Calculated properties

Calculations on a substitutional magnesium impurity at the aluminum site in D0c Pt3Al (1 in 8) with r²SCAN yield a lattice constant a of 5.481 Å, a lattice constant c of 7.880 Å, a mean distance from the doped site to its 12 nearest neighbours of 2.786 Å and a change in volume per atom of 0.308 %.
Calculations on potassium tin iodide (KSn2I5) [Fmmm] with HSE yield a calculated widest gap near the Fermi level of 2.105 eV and a calculated gap between filled and empty levels of 2.105 eV.
With HISS, we obtain for the (11-20) surface of Fe3Co2Ni [P3m1] (3.7 Å film) (remark: not the ground state; doubtful: it includes the strain energy of another functional's geometry) a surface energy of 1.47 J/m².
Calculations on intermetallic LaY2Mn4Sn4 [Immm] with HSEsol yield a calculated band gap of 0.00 eV.
With GFN1-xTB (tight binding), we obtain for a neutral vacant germanium site (site 1 of 7) in Ge7Si2C3 [Cm] (36-atom cell) a density of states within about 0.4 eV of the Fermi level of 0.184 states/eV per atom.
In the lab, undoped YCuO2 (phase not stated) shows an optical gap of 3.5 eV. Calculations on Ir substituting for Cu in 2H-YCuO2 [P63/mmc] (25% Ir) with WC (remark: doubtful: the moment doesn't fit the electron count, so bands are partly filled on this k-mesh) yield a calculated widest gap near the Fermi level of 0.655 eV and a calculated gap between filled and empty levels of 0.000 eV.
Calculations on the (110) surface of K2LaO6At [Fm-3m] (9.2 Å film) with PET-MAD-S 1.6 (machine-learned potential) yield a surface energy of 1.02 J/m².
With rev-vdW-DF2, we obtain for a substitutional rhenium impurity at the molybdenum site in intermetallic Ta7Mo [P4/mmm] (1 in 4) (remark: doubtful: it includes the strain energy of another functional's geometry) a substitution energy of -0.61 eV.
Calculations on intermetallic CeAgCd2 [Fm-3m] with HSE yield a calculated band gap of 0.00 eV.
With r²SCAN, we obtain for a (001) film of TaPt2 (about 8 Å thick ({11-20} on the underlying hexagonal axes), with V for the outermost Ta) a density of states within about 0.2 eV of the Fermi level of 0.596 states/eV per atom.
With HSE, we obtain for the (110) surface of CrGeO4 [I4_1md] (4.4 Å film) a net magnetic moment of 0.33 μB per atom.
With HISS, we obtain for the (110) surface of intermetallic Y4AgIn [P4/mmm] (10.0 Å film) a work function of 3.10 eV.
Calculations on ordered Hf0.25Zr0.5Ti0.25N [P-6m2] with GGA-PBEsol yield a calculated band gap of 0.00 eV.
Calculations on the (100) surface of zirconium tantalum cobalt silicide (ZrTaCoSi2) [I-4m2] (5.7 Å film) with HSE12s yield a calculated band gap of 0.00 eV.
With AM05, we obtain for the (110) surface of intermetallic NiAu4Zn3 [P4/mmm] (11.1 Å film) (remark: doubtful: it includes the strain energy of another functional's geometry) a surface energy of 1.38 J/m².
With r2SCAN+SOC, we obtain for LaRuGe [P4/nmm] a density of states within about 0.4 eV of the Fermi level of 0.669 states/eV per atom.
With TASK, we obtain for CrAsTe [P2_13] a hole mass (harmonic mean over directions) of 0.280 m_e and a largest spin moment on one atom of 3.420 μB.
Calculations on the (10-11) surface of intermetallic Ni3Cu2 [R-3m] (4.3 Å film) with r²SCAN yield a work function of 4.55 eV.
Calculations on a substitutional sulfur impurity at the selenium site in a sheet of Si2Se (1 in 16) with SG4 yield an electron affinity of 4.54 eV.
With SevenNet-l3i5 (machine-learned potential), we obtain for neutral interstitial aluminum in intermetallic Fe2CoAl4 [I4/mmm] (28-atom cell, from the pure elements) a formation energy of -0.21 eV.
Calculations on a substitutional zirconium impurity at the bismuth site in nickel platinum bismuth oxide (NiPtBi2O8) [P2/m] (1 in 4) with TM (remark: doubtful: it includes the strain energy of another functional's geometry) yield a substitution energy of -6.66 eV.
With GGA-PBEsol, we obtain for the (100) surface of intermetallic CuSn2 [Pnma] (5.3 Å film) (remark: doubtful) a density of states within about 0.2 eV of the Fermi level of 0.493 states/eV per atom.
With GGA-PBEsol, we obtain for In5NP4 [R3m] a volume of 23.3 Å³ per atom.
With r²SCAN, we obtain for intermetallic AuAgCuIn3 [C2/m] a lattice constant a of 9.246 Å, a lattice constant b of 5.607 Å, a lattice constant c of 9.323 Å, a density of 9.893 g/cm³, a mean distance to the nearest neighbour of 2.760 Å and a β of the conventional cell of 97.99 °.